With PBEsol, with HSE06's band energies, we obtain for CdInAlTe4 in I-4 an electron mobility weighted by the density-of-states effective mass to the power 3/2 of 62 cm²/Vs and an electron mobility along [001] (tetragonal) or [0001] (trigonal or hexagonal) of 87 cm²/Vs.